Formula  Space group  Method  Volume per atom [Å³/atom]
Cu5SnSi  P4/mmm  DFT-PBEsol  13.7